Computed values

At the r2SCAN meta-GGA level, platinum at the aluminum position (Pt_Al) in corundum (Al₂O₃) (charge +1) (remark: such values missed their lab check, which had only other elements) shows an Al 2p XPS binding energy shift from the pristine host (initial-state approximation, one atom 2.7 Å away from the defect center) of 0.82 eV, an initial-state chemical shift of the Al 2p binding energy with respect to the defect-free host, averaged over 3 atoms located 2.9 Å from the center of the defect of 0.47 eV and an initial-state chemical shift of the Al 2p binding energy with respect to the defect-free host, averaged over 2 atoms located 3.3 Å from the center of the defect of 0.30 eV.